First-principles data

InGaZnO4 (R3m) containing 3.1×10²¹ cm⁻³ of Zr_In defects (25% of In sites), crystalline, Ga and Zn in distinct layers, ordered neutral dopants, lattice constants fixed at pristine r2SCAN values, SOC neglected | r²SCAN (remark: not checked against measurements) | mean energy of the Zr d level in the conduction band (above the valence band edge): 4.74 eV | bottom of the Zr d level in the conduction band (above the valence band edge): 4.11 eV | top of the Zr d level in the conduction band (above the valence band edge): 5.70 eV | filling of the Zr d level in the conduction band: 0.0 % | share on Zr of the Zr d level in the conduction band: 59 %